Crystal	Symmetry	System	Theory	Remark	Conduction-band effective mass [m_0]
trigonal BAl2N2As	No. 156	-	r2SCAN-L	-	0.29
AgZnNbO4	I-4	-0.75% biaxial strain in the (001) plane	SG4	-	0.61
tetragonal Ag2Bi2ZrO4Se2	No. 139	-	r2SCAN+D3(BJ)	-	0.25
triclinic C4H10Se	No. 1	+1% biaxial strain in the (010) plane	r2SCAN+D3(BJ)	doubtful	1.08
rhombohedral Sc4SSe3Te2	No. 160	-	r2SCAN+rVV10	-	0.70
SrSn2NiF8	P2/m	on the lattice of SrCo2NiF8	SOGGA	doubtful	2.81
tetragonal Ba4Sb2S	No. 139	-	AK13	-	0.52
Cd3BeS2Te2	Pm	+1.5% biaxial strain in the (001) plane, other dimensions held	r2SCAN	-	0.16
KMgSbBr2Cl4	C2	-	LDA	-	1.18
trigonal Na2BePbP2	No. 156	-	HSE06	-	0.41
orthorhombic PbTiO3	No. 38	-	PBEsol	-	0.81
rhombohedral InGa3Al3As7	No. 160	-1.5% biaxial strain in the (0001) plane	r2SCAN+D4	-	0.09